Computed values

We ran HSEsol on a N_O center (next to 6 Zn) in ordered Mg₀.₂₅Zn₀.₇₅O (No. 166) (site fraction 1/16) and found that its calculated E_LUMO − E_HOMO is 0.000 eV.
When a neutral Sb-on-Te antisite (next to 1 Bi and 2 In) in a sheet of Bi2InSbTe6 (20-atom cell) is calculated with PBE0@PBE, the calculated E_LUMO − E_HOMO is 0.783 eV, the net μ_spin per cell is 0.976 Bohr magnetons and the largest atomic spin magnetic moment is 0.150 Bohr magnetons.